## BeZn$_{4}$Ca$_{15}$O$_{20}$ in #1
r2SCANh, of the electrons alone, at long wavelengths results
refr. index: 1.876
linear birefringence: 0.018

## NdPrF$_{6}$ in #150
r2SCAN, of the electrons alone, at long wavelengths results
refr. index: 1.645
linear birefringence: 0.015

## chrysoberyl (Al$_{2}$BeO$_{4}$)
r2SCAN, of the electrons alone, at long wavelengths results
refr. index: 1.729
linear birefringence: 0.007
experimental value: refractive index = 1.748 (chrysoberyl, natural mineral), size of the birefringence = 0.009 (chrysoberyl, single crystal, natural gem)

## SnCd$_{4}$Mg$_{10}$Te$_{16}$ in #44
r2SCAN, of the electrons alone, at long wavelengths results
refr. index: 2.459
linear birefringence: 0.010